Q: What does PBE give for a sheet of ScSbSe2Te?
A: The lowest q = 0 optical phonon frequency ν_opt (minus sign if imaginary) is 51.85 cm-1.

Q: What does MACE-MPA-0+D3(BJ) (machine-learned potential) give for BiSbCl₃I₃ (space group P3)?
A: The Voigt–Reuss–Hill shear modulus is 3.88 GPa, the modulus of elasticity (Hill average) is 9.89 GPa, the C11 is 19.82 GPa, the C12 is 4.89 GPa, the C13 is 5.36 GPa and the C33 is 6.25 GPa.